Computed values

1. ordered PbSi1.5Ge2.5 (C2, no. 5): r2SCAN average distance d_avg from Pb to the 4 nearest atoms 2.704 angstrom